First-principles data

r2SCAN meta-GGA run on CaY2O4 in Fd-3m, (111) surface, ending in half a plane of Y over Ca, from the bulk band edges finished: electron affinity χ = -1.34 eV
HSE06 hybrid DFT run on ordered ZnSn0.5Si0.5As2 in No. 82, Sb-on-Sn substitution finished: transition level ε(+1/0) measured from the VBM = 1.23 eV, transition level ε(+1/0) measured down from the CBM = 0.13 eV